First-principles data

| compound | symmetry | case | theory | remark | magnetic moment [μB per atom] |
|---|---|---|---|---|---|
| Ni₄O₈SiTi | F4̄3m | - | RPBE | - | 0.56 |
| Ag₃CrO₃ | P4₂/mnm | - | PBE+U | - | 0.40 |
| B2 MnNi | - | at 1.5 GPa | DFT-r2SCAN | - | 2.37 |
| BePb₂SrTi | P4/nmm | -0.75% biaxial strain in the (001) plane | MS2 | doubtful | 0.37 |
| AlInMnNi | P4/mmm | +3% biaxial strain in the (001) plane, other dimensions held | DFT (LDA) | - | 0.60 |
| O₄TiV | I4̄m2 | +1.2% biaxial strain in the (110) plane | DFT-PBEsol | - | 0.16 |
| Cl₄Fe₃Ga₃N₄ | Imm2 | +2.4% biaxial strain in the (001) plane | DFT-PBEsol | - | 0.84 |
| CuS₄V₂ | Fd3̄m | at 1.5 GPa | HSEsol | - | 0.43 |
| C₂Cr₃Fe₃Ni₂ | P4̄m2 | - | DFT (LDA) | - | 0.51 |
| PtSnV2Se8 | P3m1 | -1% biaxial strain in the (0001) plane | rev-vdW-DF2 | - | 0.19 |
| NbTe₄V | - | two-dimensional crystal | DFT-PBEsol | - | 0.24 |
| NbO₈Ti₂Zr | C222 | +1.6% biaxial strain in the (010) plane | DFT-PBE | - | 0.03 |
| BaBi₂Mn₂ | I4/mmm | +3.6% biaxial strain in the (100) plane | DFT (LDA) | - | 0.00 |
| Cu₂HfO₄V | P4/mmm | at 16 GPa | DFT (LDA) | - | 0.27 |
| VFeC | P3m1 | +1.6% uniaxial strain along [0001] | DFT-r2SCAN | - | 0.63 |
| MnTe | P6₃/mmc | +3% biaxial strain in the (11-20) plane | DFT-PBE | - | 0.00 |
| LiMnO₄P | R3̄ | - | DFT-PBEsol | not the ground state | 0.71 |
| HfO₄V | I4̄m2 | started as Imm2 | DFT (LDA) | - | 0.15 |
| La4Mn3NiSi4 | Pmm2 | - | DFT-PBEsol | - | 0.25 |
| Mn₂Te₄Zn | Fd3̄m | - | DFT-PBEsol | - | 1.12 |
| Co₂Fe₃Pt | P3̄m1 | - | DFT-PBEsol | - | 2.04 |
| FeNb₂Pt₃ | R3̄m | - | DFT-PBEsol | not the ground state | 0.43 |
| CuF₁₂MnRh₂ | P1̄ | - | DFT-PBE | not the ground state; doubtful | 0.26 |
| ilmenite-type MnO₃Sn | - | +0.75% shear strain between [11-20] and [0001] | DFT-r2SCAN | not the ground state | 1.00 |